{"compound": "K4 N8 U3 Zn1", "space_group": "R-3m, no. 166", "method": "r²SCAN shifted to the HSE06 gap", "static refractive index n(0)": 2.47, "ε_inf": 6.12, "index of refraction at 589 nm": 2.66, "Δn (long-wavelength limit)": 0.487, "Δn at 589 nm": 0.628, "direct optical absorption onset E_onset at 1 μm⁻¹ [eV]": 2.64}
{"compound": "Rb2 S2 Sn1 Te1", "space_group": "C2/m, no. 12", "method": "r²SCAN+rVV10 shifted to the HSE06 gap", "static refractive index n(0)": 2.11, "ε_inf": 4.46, "index of refraction at 589 nm": 2.25, "Δn (long-wavelength limit)": 0.313, "Δn at 589 nm": 0.439, "direct optical absorption onset E_onset at 1 μm⁻¹ [eV]": 2.83}
{"compound": "sodium sulphate-II", "method": "r²SCAN shifted to the HSE06 gap", "static refractive index n(0)": 1.52, "ε_inf": 2.31, "index of refraction at 589 nm": 1.53, "Δn (long-wavelength limit)": 0.007, "Δn at 589 nm": 0.007, "Vd": 84, "experiment": "Na2SO4 (Fddd): refractive index 1.464 (298 K); Na2SO4 (thenardite, Fddd): size of the birefringence 0.015 (single crystal, at 589 nm)"}
{"compound": "Br1 F2 In1", "space_group": "C2/m, no. 12", "method": "r²SCAN+rVV10 shifted to the HSE06 gap", "static refractive index n(0)": 1.71, "ε_inf": 2.92, "index of refraction at 589 nm": 1.74, "Δn (long-wavelength limit)": 0.187, "Δn at 589 nm": 0.212, "Vd": 33}
{"compound": "Cr1 N3 Ra2", "space_group": "P-1, no. 2", "method": "r²SCAN shifted to the HSE06 gap", "static refractive index n(0)": 2.56, "ε_inf": 6.56, "index of refraction at 589 nm": 2.81, "Δn (long-wavelength limit)": 0.373, "Δn at 589 nm": 0.531, "direct optical absorption onset E_onset at 1 μm⁻¹ [eV]": 1.84}
{"compound": "Na3H2At", "space_group": "I4/mmm", "method": "r²SCAN shifted to the HSE06 gap + spin-orbit coupling", "static refractive index n(0)": 1.88, "ε_inf": 3.54, "index of refraction at 589 nm": 1.96, "Δn (long-wavelength limit)": 0.003, "Δn at 589 nm": 0.008, "Vd": 15}
{"compound": "Ge2 La6 Mg1 S14", "space_group": "P3, no. 143", "method": "r²SCAN shifted to the HSE06 gap", "static refractive index n(0)": 2.50, "ε_inf": 6.23, "index of refraction at 589 nm": 2.64, "Δn (long-wavelength limit)": 0.001, "Δn at 589 nm": 0.001, "Vd": 13}
{"compound": "Ge2 S1 Se1", "space_group": "P21/m, no. 11", "method": "r²SCAN+rVV10 shifted to the HSE06 gap", "static refractive index n(0)": 3.40, "ε_inf": 11.5, "index of refraction at 589 nm": 4.26, "Δn (long-wavelength limit)": 0.070, "Δn at 589 nm": 0.377, "direct optical absorption onset E_onset at 1 μm⁻¹ [eV]": 1.73}
{"compound": "Co1 Ge1 O6 Te1", "space_group": "P-31c, no. 163", "method": "r²SCAN+U shifted to the HSE06 gap", "static refractive index n(0)": 1.96, "ε_inf": 3.85, "index of refraction at 589 nm": 2.00, "Δn (long-wavelength limit)": 0.074, "Δn at 589 nm": 0.074, "Vd": 35}
{"compound": "Cl12 Fe1 Rb4 Sb1", "space_group": "P4/mmm, no. 123", "method": "r²SCAN+U+rVV10 shifted to the HSE06 gap", "static refractive index n(0)": 1.82, "ε_inf": 3.33, "index of refraction at 589 nm": 2.00, "Δn (long-wavelength limit)": 0.017, "Δn at 589 nm": 0.062, "direct optical absorption onset E_onset at 1 μm⁻¹ [eV]": 2.12}
{"compound": "C14H15NO2S2", "space_group": "P21, no. 4", "method": "r²SCAN+rVV10 shifted to the HSE06 gap", "static refractive index n(0)": 1.75, "ε_inf": 3.08, "index of refraction at 589 nm": 1.79, "Δn (long-wavelength limit)": 0.217, "Δn at 589 nm": 0.242, "Vd": 27}
{"compound": "Bi1 Cl1 O2 Sr1", "space_group": "Cmcm, no. 63", "method": "r²SCAN shifted to the HSE06 gap + spin-orbit coupling", "static refractive index n(0)": 2.00, "ε_inf": 3.99, "index of refraction at 589 nm": 2.05, "Δn (long-wavelength limit)": 0.135, "Δn at 589 nm": 0.153, "Vd": 25}
{"compound": "Bi1 Li3 Mg2 O6", "space_group": "C2/m, no. 12", "method": "r²SCAN shifted to the HSE06 gap", "static refractive index n(0)": 1.89, "ε_inf": 3.57, "index of refraction at 589 nm": 1.94, "Δn (long-wavelength limit)": 0.060, "Δn at 589 nm": 0.065, "Vd": 24}
{"compound": "Ca1 Cl2 H2 Yb1", "space_group": "P4mm, no. 99", "method": "r²SCAN shifted to the HSE06 gap", "static refractive index n(0)": 1.96, "ε_inf": 3.84, "index of refraction at 589 nm": 2.04, "Δn (long-wavelength limit)": 0.035, "Δn at 589 nm": 0.055, "direct optical absorption onset E_onset at 1 μm⁻¹ [eV]": 2.67}
{"compound": "Li3LuP2", "space_group": "P-3m1", "method": "r²SCAN shifted to the HSE06 gap", "static refractive index n(0)": 3.10, "ε_inf": 9.62, "index of refraction at 589 nm": 4.01, "Δn (long-wavelength limit)": 0.007, "Δn at 589 nm": 0.319, "direct optical absorption onset E_onset at 1 μm⁻¹ [eV]": 2.01}
{"compound": "C18H16CdN14O2", "space_group": "P-1", "method": "r²SCAN+rVV10 shifted to the HSE06 gap", "static refractive index n(0)": 1.85, "ε_inf": 3.42, "index of refraction at 589 nm": 1.91, "Δn (long-wavelength limit)": 0.514, "Δn at 589 nm": 0.597, "Vd": 19}
{"compound": "C9H16O5", "space_group": "P21, no. 4", "method": "r²SCAN+rVV10 shifted to the HSE06 gap", "static refractive index n(0)": 1.58, "ε_inf": 2.50, "index of refraction at 589 nm": 1.59, "Δn (long-wavelength limit)": 0.009, "Δn at 589 nm": 0.009, "Vd": 79}
{"compound": "Li8 O6 Pd1", "space_group": "R-3, no. 148", "method": "r²SCAN shifted to the HSE06 gap", "static refractive index n(0)": 2.02, "ε_inf": 4.07, "index of refraction at 589 nm": 2.11, "Δn (long-wavelength limit)": 0.044, "Δn at 589 nm": 0.055, "Vd": 15}
{"compound": "K8TiP4", "space_group": "Fd-3m", "method": "r²SCAN+rVV10 shifted to the HSE06 gap", "static refractive index n(0)": 2.35, "ε_inf": 5.53, "index of refraction at 589 nm": 2.90, "direct optical absorption onset E_onset at 1 μm⁻¹ [eV]": 1.64, "calculated onset energy in excess of the band gap Eg [eV]": 0.38, "direct optical absorption onset E_onset at 10 μm⁻¹ [eV]": 2.06}
{"compound": "LaGdH2Cl4", "space_group": "P-6m2", "method": "r²SCAN+rVV10 shifted to the HSE06 gap", "static refractive index n(0)": 1.88, "ε_inf": 3.55, "index of refraction at 589 nm": 1.92, "Δn (long-wavelength limit)": 0.115, "Δn at 589 nm": 0.125, "Vd": 40}
{"compound": "TlCdO(PO4)", "space_group": "C2/c", "method": "r²SCAN shifted to the HSE06 gap", "static refractive index n(0)": 1.88, "ε_inf": 3.55, "index of refraction at 589 nm": 1.92, "Δn (long-wavelength limit)": 0.108, "Δn at 589 nm": 0.119, "Vd": 30}
{"compound": "strontium peroxide (SrO2)", "space_group": "I4/mmm, no. 139", "method": "r²SCAN shifted to the HSE06 gap", "static refractive index n(0)": 1.75, "ε_inf": 3.05, "index of refraction at 589 nm": 1.77, "Δn (long-wavelength limit)": 0.162, "Δn at 589 nm": 0.169, "Vd": 56}
{"compound": "bismuth(III) arsenate (BiAsO4)", "space_group": "Cmcm, no. 63", "method": "r²SCAN shifted to the HSE06 gap", "static refractive index n(0)": 2.01, "ε_inf": 4.06, "index of refraction at 589 nm": 2.07, "Δn (long-wavelength limit)": 0.061, "Δn at 589 nm": 0.062, "Vd": 28, "experiment": "BiAsO4 (tetrarooseveltite, scheelite type, I41/a): refractive index 2.2 (at 589 nm, mean index)"}
{"compound": "Cl8 La2 Pb1", "space_group": "C2/m, no. 12", "method": "r²SCAN shifted to the HSE06 gap + spin-orbit coupling", "static refractive index n(0)": 2.03, "ε_inf": 4.11, "index of refraction at 589 nm": 2.08, "Δn (long-wavelength limit)": 0.081, "Δn at 589 nm": 0.089, "Vd": 25}